Crystal & Symmetry & Functional & m$_e$* [m_e] \\
\hline
CdSiMoO$_6$ & P312, #149 & vdW-DF-C09 & 1.10 \\